At the HSE06 level, HfInZr6 (Amm2, No. 38) (uniaxial [001] strain of -1.6%) shows a calculated energy band gap of 0.00 eV.